Simulation summary

AlB2-type hafnium diboride (P6/mmm), -1% [1-100] uniaxial strain by DFT (PBEsol) (remark: without LO-TO splitting) → highest Γ-point phonon frequency 851 cm⁻¹
tetragonal AuNiSn (P4/nmm) by DFT (r2SCAN) → D<sub>calc</sub> 11.99 g cm⁻³, mean distance to the closest neighbouring atom 2.676 angstrom, a 4.081 angstrom, lattice parameter c 6.228 angstrom, Au-site bond length averaged over the 9 nearest neighbours 2.782 angstrom